Simulation summary

HfAg5 (space group P4/mmm), +1% biaxial strain in the (001) plane by mBEEF → volume per atom 18 Å^3/atom
TaHfRu6 (space group P4/mmm) by PET-OMAD-S (machine-learned potential) → volume per atom 15 Å^3/atom
MgPb3S2Se2 (space group R-3m) by PBEsol → volume per atom 25 Å^3/atom
WRu2 (space group P-1) by MACE-MPA-0 (machine-learned potential) (remark: doubtful) → volume per atom 15 Å^3/atom